Relaxed structures from a DFT study of O on Se's site beside O on Se's site across the layer in free-standing monolayer 2H-MoSe2

They can include metastable forms and reference structures, such as a clean host or a free molecule. Learned potentials proposed many of the starting structures, and made any amorphous part.

A slab (Mo36O2Se70, charge +2, net moment 2 μB), relaxed in r2SCAN+rVV10:
108
Lattice="19.822 0 0 -9.911 17.1663 0 0 0 19" pbc="T T F"
Se 3.205 1.925 7.847
Se 6.574 1.912 7.843
Se 9.911 1.911 7.845
Se 13.249 1.912 7.843
Se 16.618 1.924 7.845
Se -1.617 4.674 7.846
Se 1.618 4.674 7.847
Se 4.935 4.756 7.838
Se 8.252 4.766 7.841
Se 11.57 4.765 7.84
Se 14.886 4.757 7.837
Se -3.291 7.597 7.844
Se 0 7.593 7.841
Se 3.292 7.598 7.843
Se 6.602 7.624 7.841
Se 9.911 7.629 7.843
Se 13.221 7.624 7.84
Se -4.959 10.488 7.846
Se -1.653 10.478 7.843
Se 1.653 10.477 7.844
Se 4.959 10.488 7.846
Se 8.261 10.497 7.84
Se 11.561 10.497 7.841
Se -6.628 13.377 7.842
Se -3.315 13.356 7.844
Se 0 13.351 7.845
Se 3.315 13.356 7.843
Se 6.628 13.377 7.842
Se 9.911 13.374 7.837
Se -4.987 16.23 7.84
Se -1.662 16.219 7.844
Se 1.662 16.219 7.842
Se 4.986 16.23 7.839
Se -8.324 16.289 7.847
Se 8.324 16.29 7.846
O -0.002 1.908 8.33
Mo 3.264 0.023 9.5
Mo 6.583 0.006 9.501
Mo 9.912 0.001 9.5
Mo 13.237 0.005 9.499
Mo 16.558 0.023 9.499
Mo 0 0.217 9.5
Mo -1.466 2.753 9.5
Mo 1.464 2.752 9.5
Mo 4.91 2.861 9.501
Mo 8.242 2.861 9.5
Mo 11.58 2.861 9.5
Mo 14.916 2.862 9.499
Mo -3.281 5.679 9.5
Mo 0 5.676 9.5
Mo 3.28 5.681 9.501
Mo 6.594 5.714 9.501
Mo 9.912 5.717 9.5
Mo 13.228 5.714 9.5
Mo -4.947 8.568 9.5
Mo -1.645 8.561 9.501
Mo 1.646 8.559 9.501
Mo 4.948 8.567 9.501
Mo 8.255 8.585 9.5
Mo 11.567 8.584 9.5
Mo -3.305 11.442 9.501
Mo 0 11.436 9.501
Mo 3.305 11.443 9.5
Mo -6.616 11.459 9.5
Mo 6.617 11.458 9.5
Mo 9.911 11.46 9.5
Mo -8.282 14.344 9.5
Mo -4.973 14.323 9.501
Mo -1.659 14.309 9.501
Mo 1.659 14.309 9.5
Mo 4.973 14.322 9.5
Mo 8.282 14.345 9.499
O -0.001 1.909 10.67
Se 3.204 1.924 11.153
Se 6.575 1.912 11.158
Se 9.911 1.911 11.155
Se 13.249 1.912 11.156
Se 16.618 1.924 11.154
Se -1.617 4.673 11.154
Se 1.617 4.673 11.154
Se 4.935 4.756 11.163
Se 8.253 4.766 11.16
Se 11.571 4.765 11.16
Se 14.886 4.756 11.163
Se -3.291 7.597 11.157
Se -0.001 7.593 11.161
Se 3.292 7.598 11.159
Se 6.602 7.624 11.16
Se 9.911 7.629 11.158
Se 13.221 7.624 11.16
Se -4.959 10.488 11.155
Se -1.653 10.478 11.158
Se 1.653 10.477 11.157
Se 4.959 10.488 11.155
Se 8.261 10.498 11.16
Se 11.561 10.497 11.159
Se -6.628 13.377 11.158
Se -3.315 13.357 11.157
Se 0 13.351 11.156
Se 3.316 13.357 11.157
Se 6.628 13.378 11.157
Se 9.911 13.375 11.162
Se -4.987 16.23 11.161
Se -1.662 16.22 11.157
Se 1.662 16.219 11.157
Se 4.987 16.231 11.159
Se -8.324 16.289 11.153
Se 8.324 16.29 11.153

A slab (Mo36O2Se70, charge +1, net moment 1 μB), relaxed in r2SCAN+rVV10:
108
Lattice="19.822 0 0 -9.911 17.1663 0 0 0 19" pbc="T T F"
Se 3.208 1.922 7.848
Se 6.573 1.911 7.844
Se 9.912 1.913 7.845
Se 13.25 1.91 7.845
Se 16.615 1.923 7.849
Se -1.615 4.672 7.846
Se 1.617 4.673 7.846
Se 4.938 4.759 7.839
Se 8.255 4.763 7.843
Se 11.569 4.764 7.843
Se 14.886 4.759 7.839
Se -3.293 7.595 7.845
Se 0.001 7.595 7.843
Se 3.294 7.595 7.844
Se 6.6 7.623 7.842
Se 9.912 7.631 7.843
Se 13.223 7.623 7.842
Se -4.957 10.49 7.846
Se -1.65 10.476 7.845
Se 1.651 10.477 7.845
Se 4.96 10.49 7.846
Se 8.263 10.496 7.842
Se 11.56 10.496 7.842
Se -6.626 13.376 7.845
Se -3.316 13.355 7.845
Se 0.001 13.353 7.845
Se 3.318 13.355 7.845
Se 6.628 13.376 7.846
Se 9.912 13.376 7.839
Se -4.984 16.232 7.84
Se -1.659 16.217 7.846
Se 1.661 16.218 7.846
Se 4.986 16.232 7.841
Se -8.324 16.289 7.848
Se 8.325 16.288 7.848
O 0.001 1.911 8.331
Mo 3.264 0.018 9.5
Mo 6.588 0.004 9.5
Mo 9.912 0.007 9.5
Mo 13.237 0.003 9.5
Mo 16.559 0.018 9.5
Mo 0.001 0.219 9.5
Mo -1.467 2.754 9.5
Mo 1.469 2.754 9.5
Mo 4.909 2.865 9.499
Mo 8.243 2.857 9.5
Mo 11.581 2.858 9.5
Mo 14.914 2.865 9.5
Mo -3.276 5.676 9.5
Mo 0 5.674 9.5
Mo 3.279 5.676 9.499
Mo 6.599 5.714 9.5
Mo 9.912 5.721 9.5
Mo 13.226 5.713 9.5
Mo -4.947 8.571 9.5
Mo -1.649 8.558 9.5
Mo 1.651 8.558 9.5
Mo 4.947 8.571 9.5
Mo 8.255 8.582 9.5
Mo 11.569 8.583 9.5
Mo -3.302 11.441 9.5
Mo 0 11.44 9.5
Mo 3.304 11.44 9.5
Mo 6.619 11.455 9.5
Mo 9.912 11.462 9.5
Mo 13.204 11.455 9.5
Mo -8.282 14.345 9.5
Mo -4.972 14.325 9.5
Mo -1.66 14.305 9.5
Mo 1.662 14.306 9.5
Mo 4.973 14.326 9.5
Mo 8.284 14.345 9.5
O 0.001 1.911 10.669
Se 3.208 1.923 11.151
Se 6.573 1.911 11.155
Se 9.912 1.913 11.155
Se 13.25 1.91 11.155
Se 16.615 1.923 11.151
Se -1.615 4.672 11.154
Se 1.617 4.673 11.153
Se 4.938 4.759 11.16
Se 8.255 4.763 11.157
Se 11.569 4.764 11.157
Se 14.886 4.759 11.161
Se -3.293 7.595 11.155
Se 0.001 7.595 11.156
Se 3.294 7.595 11.155
Se 6.6 7.623 11.157
Se 9.912 7.631 11.157
Se 13.223 7.623 11.158
Se -4.957 10.49 11.153
Se -1.65 10.476 11.155
Se 1.651 10.476 11.155
Se 4.96 10.49 11.154
Se 8.263 10.495 11.158
Se 11.56 10.496 11.158
Se -6.626 13.376 11.154
Se -3.316 13.355 11.155
Se 0.001 13.353 11.155
Se 3.318 13.354 11.155
Se 6.628 13.376 11.155
Se 9.912 13.376 11.161
Se -4.984 16.232 11.159
Se -1.659 16.217 11.154
Se 1.66 16.218 11.154
Se 4.986 16.232 11.16
Se -8.324 16.289 11.152
Se 8.325 16.289 11.152

A slab (Mo36O2Se70), relaxed in r2SCAN+rVV10:
108
Lattice="19.822 0 0 -9.911 17.1663 0 0 0 19" pbc="T T F"
Se 3.206 1.922 7.848
Se 6.575 1.912 7.846
Se 9.912 1.91 7.847
Se 13.248 1.912 7.849
Se -1.618 4.674 7.85
Se 1.617 4.675 7.848
Se 4.938 4.757 7.839
Se 8.253 4.765 7.843
Se 11.57 4.764 7.845
Se 14.884 4.757 7.842
Se -3.292 7.596 7.847
Se 0 7.595 7.842
Se 3.292 7.597 7.846
Se 6.602 7.625 7.843
Se 9.911 7.629 7.844
Se 13.22 7.624 7.845
Se -4.959 10.487 7.847
Se -1.653 10.478 7.846
Se 1.653 10.478 7.846
Se 4.959 10.489 7.847
Se 8.26 10.497 7.845
Se 11.562 10.496 7.845
Se -6.629 13.376 7.848
Se -3.314 13.356 7.846
Se 0.001 13.351 7.846
Se 3.315 13.356 7.848
Se 6.629 13.377 7.849
Se 9.911 13.371 7.842
Se -4.984 16.228 7.842
Se -1.661 16.218 7.846
Se 1.662 16.218 7.848
Se 4.985 16.229 7.845
Se 16.615 1.922 7.851
Se -8.323 16.288 7.85
Se 8.322 16.288 7.852
O 0 1.906 8.332
Mo 3.266 0.021 9.499
Mo 6.585 0.005 9.499
Mo 9.911 0.003 9.5
Mo 13.238 0.005 9.502
Mo 16.556 0.021 9.503
Mo 0 0.214 9.501
Mo -1.466 2.753 9.501
Mo 1.466 2.753 9.499
Mo 4.907 2.863 9.499
Mo 8.245 2.859 9.499
Mo 11.578 2.859 9.501
Mo 14.916 2.863 9.502
Mo 0 5.677 9.499
Mo 3.282 5.677 9.498
Mo 6.596 5.714 9.499
Mo 9.911 5.719 9.5
Mo 13.226 5.714 9.501
Mo 16.541 5.677 9.501
Mo -4.947 8.57 9.5
Mo -1.646 8.559 9.499
Mo 1.646 8.559 9.499
Mo 4.948 8.57 9.499
Mo 8.257 8.583 9.5
Mo 11.565 8.583 9.5
Mo -3.307 11.441 9.499
Mo 0 11.437 9.499
Mo 3.307 11.441 9.5
Mo -6.614 11.456 9.5
Mo 6.614 11.456 9.501
Mo 9.911 11.457 9.501
Mo -4.972 14.321 9.5
Mo -1.657 14.307 9.499
Mo 1.657 14.307 9.501
Mo 4.973 14.321 9.502
Mo 8.286 14.345 9.502
Mo 11.536 14.345 9.501
O 0.001 1.907 10.669
Se 3.207 1.923 11.149
Se 1.618 4.675 11.149
Se 6.574 1.912 11.152
Se 9.911 1.91 11.153
Se 13.248 1.912 11.155
Se 16.617 1.923 11.153
Se -1.616 4.675 11.151
Se 4.938 4.757 11.158
Se 8.252 4.765 11.155
Se 11.569 4.765 11.157
Se 14.885 4.758 11.161
Se -3.291 7.597 11.153
Se 0 7.595 11.156
Se 3.292 7.597 11.151
Se 6.602 7.624 11.155
Se 9.911 7.628 11.156
Se 13.22 7.625 11.156
Se -4.958 10.488 11.153
Se -1.653 10.478 11.152
Se 1.652 10.477 11.152
Se 4.958 10.487 11.153
Se 8.26 10.496 11.156
Se 11.562 10.496 11.156
Se -6.628 13.376 11.153
Se -3.314 13.355 11.152
Se 0 13.35 11.154
Se 3.314 13.355 11.154
Se 6.629 13.376 11.155
Se 9.912 13.371 11.161
Se -4.984 16.229 11.157
Se -1.662 16.218 11.153
Se 1.661 16.218 11.154
Se 4.984 16.228 11.16
Se -8.321 16.288 11.151
Se 8.323 16.288 11.153

A slab (Mo36O2Se70), relaxed in HSE06:
108
Lattice="19.6876 0 0 -9.8438 17.05 0 0 0 19" pbc="T T F"
Se 4.906 4.727 7.847
Se 14.782 4.727 7.846
Se 0 7.547 7.85
Se 9.844 13.279 7.846
Se -4.948 16.118 7.849
Se 4.949 16.118 7.848
Se 3.187 1.911 7.857
Se 6.53 1.9 7.855
Se 9.844 1.898 7.854
Se 13.157 1.9 7.854
Se 16.5 1.91 7.856
Se -1.607 4.647 7.857
Se 1.608 4.647 7.857
Se 8.197 4.734 7.852
Se 11.49 4.734 7.851
Se -3.27 7.547 7.855
Se 3.27 7.546 7.855
Se 6.558 7.574 7.852
Se 9.844 7.578 7.851
Se 13.13 7.574 7.851
Se -4.925 10.417 7.854
Se -1.641 10.408 7.854
Se 1.642 10.408 7.854
Se 4.925 10.417 7.854
Se 8.204 10.425 7.851
Se 11.484 10.425 7.851
Se -6.584 13.286 7.855
Se -3.291 13.266 7.854
Se 0 13.261 7.853
Se 3.292 13.265 7.854
Se 6.584 13.286 7.854
Se -1.65 16.109 7.854
Se 1.65 16.109 7.854
Se -8.264 16.176 7.857
Se 8.264 16.176 7.856
O 0 1.895 8.342
Mo 3.247 0.02 9.5
Mo 6.541 0.006 9.5
Mo 9.844 0.004 9.5
Mo 13.147 0.006 9.499
Mo 16.441 0.02 9.499
Mo 0 0.212 9.499
Mo -1.458 2.736 9.499
Mo 1.457 2.736 9.5
Mo 4.874 2.847 9.501
Mo 8.189 2.841 9.5
Mo 11.499 2.841 9.5
Mo 14.813 2.847 9.499
Mo 0 5.643 9.5
Mo 3.262 5.639 9.501
Mo 16.426 5.639 9.5
Mo 6.552 5.677 9.501
Mo 9.844 5.681 9.5
Mo 13.136 5.677 9.5
Mo -4.915 8.513 9.5
Mo -1.635 8.503 9.5
Mo 1.635 8.502 9.5
Mo 4.915 8.513 9.5
Mo 8.202 8.526 9.5
Mo 11.486 8.526 9.5
Mo -6.569 11.379 9.5
Mo -3.284 11.364 9.5
Mo 0 11.361 9.5
Mo 3.285 11.364 9.5
Mo 6.569 11.379 9.5
Mo 9.844 11.379 9.5
Mo -4.938 14.224 9.5
Mo -1.645 14.211 9.5
Mo 1.646 14.211 9.5
Mo 4.938 14.224 9.499
Mo 8.232 14.247 9.499
Mo 11.456 14.247 9.5
O 0 1.894 10.657
Se 3.187 1.91 11.143
Se 6.53 1.9 11.146
Se 9.844 1.898 11.146
Se 13.158 1.9 11.145
Se 16.5 1.91 11.142
Se -1.607 4.646 11.143
Se 1.607 4.646 11.143
Se 8.198 4.734 11.149
Se 11.491 4.733 11.149
Se -3.27 7.546 11.145
Se 3.27 7.546 11.146
Se 6.558 7.574 11.149
Se 9.844 7.578 11.149
Se 13.13 7.574 11.149
Se -4.925 10.417 11.146
Se -1.642 10.408 11.146
Se 1.642 10.408 11.146
Se 4.925 10.418 11.146
Se 8.204 10.426 11.149
Se 11.484 10.426 11.149
Se -6.584 13.286 11.145
Se -3.291 13.266 11.146
Se 0 13.261 11.147
Se 3.292 13.266 11.145
Se 6.584 13.286 11.145
Se -1.65 16.109 11.146
Se 1.65 16.109 11.145
Se 4.949 16.118 11.15
Se -8.264 16.176 11.142
Se 8.264 16.176 11.142
Se 4.906 4.727 11.154
Se 14.782 4.726 11.153
Se 0 7.546 11.151
Se 9.844 13.28 11.153
Se -4.949 16.118 11.151

A slab (Mo36O2Se70, charge -1, net moment 1 μB), relaxed in r2SCAN+rVV10:
108
Lattice="19.822 0 0 -9.911 17.1663 0 0 0 19" pbc="T T F"
Se 6.574 1.909 7.847
Se 9.907 1.906 7.848
Se 13.242 1.907 7.845
Se 16.607 1.92 7.848
Se -1.62 4.671 7.85
Se 4.938 4.758 7.841
Se 8.251 4.762 7.846
Se 11.566 4.763 7.845
Se 14.881 4.755 7.842
Se -3.295 7.597 7.849
Se -0.003 7.591 7.847
Se 3.29 7.598 7.848
Se 6.599 7.625 7.847
Se 9.908 7.627 7.845
Se 13.218 7.624 7.846
Se -4.961 10.487 7.848
Se 4.953 10.486 7.849
Se 8.257 10.495 7.847
Se 11.561 10.495 7.846
Se -0.006 13.347 7.848
Se -6.631 13.374 7.849
Se 3.309 13.352 7.849
Se 6.622 13.374 7.846
Se 9.907 13.369 7.843
Se -4.99 16.228 7.846
Se -1.666 16.214 7.849
Se 1.656 16.214 7.848
Se 4.978 16.224 7.843
Se 8.316 16.282 7.848
Se 3.205 1.926 7.854
Se 1.619 4.674 7.854
Se -1.655 10.475 7.851
Se 1.648 10.476 7.85
Se -3.318 13.354 7.85
Se -8.328 16.287 7.85
O -0.011 1.901 8.329
Mo 3.259 0.02 9.499
Mo 6.582 0.005 9.5
Mo 9.907 -0.001 9.499
Mo 13.231 0.004 9.497
Mo 16.549 0.017 9.497
Mo -0.009 0.212 9.498
Mo -1.473 2.747 9.497
Mo 1.452 2.746 9.498
Mo 4.915 2.865 9.5
Mo 8.241 2.855 9.499
Mo 11.575 2.855 9.498
Mo 14.908 2.855 9.496
Mo -0.005 5.672 9.499
Mo 3.288 5.683 9.5
Mo 6.595 5.714 9.5
Mo 9.908 5.718 9.499
Mo 13.223 5.714 9.498
Mo 16.54 5.678 9.498
Mo -4.949 8.57 9.5
Mo -1.65 8.556 9.501
Mo 1.645 8.557 9.501
Mo 4.942 8.569 9.501
Mo 8.256 8.581 9.5
Mo 11.561 8.581 9.499
Mo -3.311 11.439 9.501
Mo -0.004 11.436 9.502
Mo 3.301 11.439 9.501
Mo -6.615 11.454 9.5
Mo 6.609 11.457 9.499
Mo 9.909 11.455 9.499
Mo -4.977 14.319 9.5
Mo -1.66 14.304 9.501
Mo 1.65 14.303 9.5
Mo 4.968 14.316 9.498
Mo 8.276 14.342 9.498
Mo 11.536 14.344 9.499
O -0.01 1.903 10.667
Se 3.204 1.926 11.143
Se 9.908 1.907 11.149
Se 13.244 1.908 11.149
Se 16.607 1.92 11.145
Se -1.621 4.668 11.146
Se 1.619 4.673 11.144
Se 1.658 16.216 11.15
Se -8.329 16.288 11.146
Se 8.315 16.283 11.146
Se 6.574 1.91 11.153
Se 4.938 4.757 11.159
Se 8.252 4.762 11.152
Se 11.567 4.762 11.151
Se 14.881 4.753 11.153
Se -3.295 7.594 11.151
Se -0.003 7.589 11.154
Se 3.29 7.597 11.154
Se 6.6 7.625 11.153
Se 9.908 7.626 11.153
Se 13.218 7.622 11.152
Se -4.962 10.486 11.153
Se -1.656 10.474 11.152
Se 1.649 10.476 11.152
Se 4.955 10.487 11.151
Se 8.257 10.495 11.152
Se 11.56 10.495 11.153
Se -0.005 13.348 11.154
Se -6.632 13.375 11.151
Se -3.319 13.355 11.152
Se 3.31 13.354 11.151
Se 6.623 13.375 11.15
Se 9.906 13.37 11.154
Se -4.991 16.229 11.153
Se -1.665 16.216 11.151
Se 4.979 16.225 11.152

A slab (Mo36O2Se70, charge -2, net moment 2 μB), relaxed in r2SCAN+rVV10:
108
Lattice="19.822 0 0 -9.911 17.1663 0 0 0 19" pbc="T T F"
Se 6.574 1.908 7.847
Se 13.242 1.908 7.848
Se 4.935 4.756 7.847
Se 8.25 4.761 7.85
Se 11.565 4.761 7.85
Se 14.88 4.756 7.848
Se -3.295 7.599 7.848
Se -0.003 7.592 7.849
Se 3.288 7.599 7.847
Se 6.598 7.624 7.85
Se 9.908 7.627 7.847
Se 13.217 7.624 7.85
Se 8.255 10.495 7.85
Se 11.56 10.494 7.85
Se -0.003 13.349 7.847
Se -6.629 13.373 7.848
Se 6.622 13.373 7.848
Se 9.908 13.369 7.847
Se -4.989 16.227 7.849
Se 4.982 16.227 7.85
Se 3.206 1.925 7.856
Se 9.908 1.906 7.851
Se 16.61 1.924 7.856
Se -1.624 4.674 7.856
Se 1.619 4.674 7.856
Se -4.96 10.487 7.851
Se -1.655 10.477 7.851
Se 1.648 10.477 7.851
Se 4.954 10.487 7.851
Se -3.316 13.355 7.851
Se 3.31 13.355 7.851
Se -1.665 16.215 7.851
Se 1.659 16.215 7.851
Se -8.327 16.282 7.856
Se 8.32 16.282 7.856
O -0.005 1.904 8.331
Mo 3.261 0.02 9.5
Mo 6.584 0.008 9.5
Mo 9.908 -0.001 9.5
Mo 13.232 0.007 9.5
Mo 16.554 0.02 9.501
Mo -0.003 0.219 9.501
Mo -1.463 2.747 9.501
Mo 1.456 2.747 9.5
Mo 4.916 2.857 9.5
Mo 8.239 2.852 9.5
Mo 11.577 2.852 9.5
Mo 14.9 2.856 9.5
Mo -0.003 5.675 9.5
Mo 3.281 5.688 9.5
Mo 6.594 5.713 9.5
Mo 9.908 5.721 9.5
Mo 13.222 5.713 9.5
Mo 16.536 5.688 9.5
Mo -4.945 8.568 9.5
Mo -1.654 8.558 9.5
Mo 1.648 8.558 9.5
Mo 4.938 8.569 9.5
Mo 8.257 8.579 9.5
Mo 11.558 8.579 9.5
Mo -3.308 11.441 9.5
Mo -0.003 11.44 9.5
Mo 3.302 11.441 9.5
Mo -6.614 11.459 9.5
Mo 6.607 11.46 9.5
Mo 9.908 11.453 9.5
Mo -4.978 14.315 9.5
Mo -1.656 14.303 9.5
Mo 1.65 14.303 9.5
Mo 4.971 14.315 9.5
Mo 8.272 14.336 9.5
Mo 11.543 14.336 9.5
O -0.003 1.906 10.671
Se 3.206 1.925 11.144
Se 9.908 1.906 11.149
Se 16.609 1.924 11.145
Se -1.624 4.674 11.145
Se 1.619 4.675 11.145
Se -4.96 10.487 11.149
Se -1.655 10.477 11.149
Se 1.648 10.477 11.149
Se 4.954 10.487 11.149
Se -3.316 13.355 11.149
Se 3.31 13.355 11.149
Se -1.665 16.215 11.149
Se 1.658 16.215 11.149
Se -8.326 16.282 11.145
Se 8.32 16.282 11.145
Se 6.574 1.908 11.153
Se 13.242 1.908 11.153
Se 4.935 4.756 11.153
Se 8.25 4.761 11.15
Se 11.565 4.761 11.15
Se 14.88 4.756 11.153
Se -3.295 7.599 11.153
Se -0.003 7.593 11.151
Se 3.288 7.599 11.153
Se 6.598 7.624 11.15
Se 9.908 7.627 11.153
Se 13.217 7.624 11.15
Se 8.255 10.494 11.15
Se 11.56 10.494 11.15
Se -0.003 13.349 11.153
Se -6.628 13.373 11.153
Se 6.622 13.373 11.153
Se 9.908 13.369 11.153
Se -4.989 16.227 11.151
Se 4.982 16.227 11.151

A slab (Mo36O2Se70, charge -2), relaxed in r2SCAN+rVV10:
108
Lattice="19.822 0 0 -9.911 17.1663 0 0 0 19" pbc="T T F"
Se 6.575 1.912 7.848
Se 13.244 1.911 7.848
Se 4.937 4.76 7.847
Se 8.253 4.765 7.85
Se 14.883 4.759 7.848
Se -3.293 7.602 7.848
Se -0.001 7.596 7.849
Se 3.29 7.603 7.847
Se 9.91 7.63 7.847
Se 11.563 10.498 7.85
Se -6.628 13.377 7.847
Se -0.002 13.353 7.847
Se 6.624 13.377 7.847
Se 9.909 13.372 7.846
Se -4.989 16.232 7.849
Se 4.983 16.23 7.849
Se 3.206 1.929 7.856
Se 9.91 1.91 7.851
Se 16.611 1.926 7.855
Se -1.622 4.678 7.854
Se 1.621 4.68 7.855
Se 11.567 4.765 7.85
Se 6.6 7.627 7.85
Se 13.22 7.627 7.85
Se -4.958 10.49 7.851
Se -1.653 10.48 7.852
Se 1.65 10.48 7.852
Se 4.956 10.49 7.852
Se 8.257 10.498 7.85
Se -3.316 13.359 7.852
Se 3.311 13.358 7.852
Se -1.665 16.219 7.852
Se 1.66 16.219 7.851
Se -8.328 16.287 7.856
Se 8.32 16.284 7.856
O -0.005 1.911 8.33
Mo 3.26 0.025 9.5
Mo 6.584 0.012 9.5
Mo 9.909 0.003 9.5
Mo 13.234 0.011 9.5
Mo 16.555 0.023 9.5
Mo -0.005 0.225 9.5
Mo -1.463 2.753 9.5
Mo 1.456 2.754 9.5
Mo 4.916 2.861 9.5
Mo 8.241 2.855 9.5
Mo 11.579 2.855 9.5
Mo 14.904 2.858 9.5
Mo -3.282 5.69 9.5
Mo -0.002 5.678 9.5
Mo 3.283 5.692 9.5
Mo 6.596 5.716 9.5
Mo 9.91 5.725 9.5
Mo 13.224 5.716 9.5
Mo -4.943 8.572 9.5
Mo -1.652 8.561 9.5
Mo 1.649 8.561 9.5
Mo 4.94 8.571 9.5
Mo 8.259 8.583 9.5
Mo 11.56 8.583 9.5
Mo -3.307 11.444 9.5
Mo -0.002 11.445 9.5
Mo 3.303 11.444 9.5
Mo -6.612 11.463 9.5
Mo 6.61 11.464 9.5
Mo 9.91 11.457 9.5
Mo -8.279 14.339 9.5
Mo -4.978 14.319 9.5
Mo -1.655 14.307 9.5
Mo 1.65 14.307 9.5
Mo 4.974 14.318 9.5
Mo 8.275 14.338 9.5
O -0.004 1.912 10.67
Se 3.206 1.929 11.144
Se 9.91 1.91 11.149
Se 16.612 1.926 11.145
Se -1.622 4.678 11.146
Se 1.621 4.68 11.145
Se -4.959 10.49 11.149
Se -1.653 10.48 11.149
Se 1.65 10.48 11.149
Se 4.956 10.49 11.148
Se -3.316 13.359 11.149
Se 3.311 13.358 11.149
Se -1.665 16.219 11.149
Se 1.66 16.219 11.149
Se -8.327 16.287 11.143
Se 8.321 16.284 11.144
Se 6.575 1.912 11.153
Se 13.244 1.911 11.152
Se 4.937 4.76 11.154
Se 8.253 4.765 11.15
Se 11.567 4.765 11.15
Se 14.883 4.759 11.152
Se -3.293 7.602 11.152
Se -0.001 7.596 11.151
Se 3.29 7.603 11.153
Se 6.6 7.627 11.15
Se 9.91 7.63 11.154
Se 13.22 7.627 11.15
Se 8.257 10.498 11.15
Se 11.563 10.498 11.15
Se -6.628 13.377 11.153
Se -0.002 13.353 11.153
Se 6.624 13.377 11.153
Se 9.909 13.372 11.154
Se -4.989 16.232 11.151
Se 4.983 16.23 11.151

A slab (Mo36O2Se70, charge -1, net moment 1 μB), relaxed in HSE06:
108
Lattice="19.6876 0 0 -9.8438 17.05 0 0 0 19" pbc="T T F"
Se 6.554 1.899 7.841
Se 13.144 1.891 7.85
Se 16.458 1.891 7.847
Se 4.939 4.745 7.843
Se 14.781 4.721 7.847
Se 3.282 7.569 7.841
Se 9.839 13.282 7.848
Se 4.926 16.105 7.845
Se 8.226 16.148 7.847
Se 3.194 1.95 7.89
Se 9.848 1.892 7.85
Se -1.606 4.628 7.862
Se 1.646 4.631 7.891
Se 8.213 4.734 7.853
Se 11.495 4.732 7.851
Se -3.265 7.54 7.857
Se 0.007 7.53 7.853
Se 6.566 7.588 7.853
Se 9.85 7.581 7.852
Se 13.135 7.574 7.852
Se -4.924 10.418 7.855
Se -1.643 10.402 7.855
Se 1.637 10.403 7.857
Se 4.922 10.424 7.851
Se 8.206 10.431 7.851
Se 11.486 10.429 7.852
Se -6.587 13.293 7.857
Se -3.297 13.267 7.855
Se -0.008 13.256 7.852
Se 3.279 13.26 7.851
Se 6.569 13.278 7.85
Se -4.96 16.132 7.853
Se -1.656 16.107 7.856
Se 1.638 16.101 7.851
Se -8.28 16.186 7.862
O -0.096 1.839 8.331
Mo 3.237 0.027 9.5
Mo 6.54 0.014 9.5
Mo 9.841 -0.001 9.499
Mo 16.411 0.002 9.498
Mo -0.062 0.174 9.499
Mo -1.52 2.7 9.499
Mo 1.354 2.674 9.5
Mo 8.204 2.832 9.499
Mo 11.497 2.836 9.498
Mo 14.791 2.835 9.498
Mo 4.953 2.879 9.5
Mo 0.002 5.631 9.5
Mo 16.426 5.63 9.499
Mo 3.33 5.693 9.5
Mo 6.576 5.691 9.5
Mo 9.856 5.684 9.499
Mo 13.14 5.675 9.499
Mo -4.911 8.512 9.5
Mo -1.63 8.497 9.5
Mo 1.642 8.499 9.5
Mo 4.914 8.531 9.5
Mo 8.21 8.534 9.499
Mo 11.492 8.529 9.499
Mo -6.568 11.382 9.5
Mo -3.286 11.364 9.5
Mo -0.005 11.359 9.5
Mo 3.28 11.365 9.499
Mo 6.564 11.381 9.499
Mo 9.845 11.383 9.499
Mo -4.941 14.231 9.5
Mo -1.65 14.207 9.5
Mo 1.635 14.205 9.498
Mo 4.923 14.215 9.498
Mo 8.21 14.233 9.498
Mo 11.449 14.251 9.499
Mo 3.287 17.047 9.497
O -0.096 1.839 10.667
Se 3.194 1.95 11.11
Se 9.849 1.892 11.147
Se 13.144 1.89 11.146
Se 16.457 1.89 11.149
Se -1.606 4.627 11.137
Se 1.646 4.631 11.109
Se 8.214 4.734 11.145
Se 11.496 4.731 11.146
Se 14.781 4.72 11.15
Se -3.265 7.539 11.143
Se 0.007 7.53 11.147
Se 6.567 7.588 11.146
Se 9.85 7.581 11.147
Se 13.135 7.573 11.147
Se -4.924 10.417 11.145
Se -1.642 10.402 11.145
Se 1.637 10.404 11.143
Se 4.923 10.425 11.147
Se 8.205 10.431 11.147
Se 11.486 10.429 11.147
Se -6.588 13.293 11.143
Se -3.297 13.268 11.145
Se -0.007 13.257 11.147
Se 3.279 13.261 11.146
Se 6.569 13.279 11.146
Se -4.96 16.132 11.147
Se -1.655 16.107 11.142
Se 1.639 16.101 11.145
Se 4.926 16.105 11.15
Se 8.225 16.148 11.149
Se -8.28 16.186 11.137
Se 6.555 1.899 11.158
Se 4.939 4.745 11.156
Se 3.282 7.569 11.159
Se 9.838 13.282 11.15
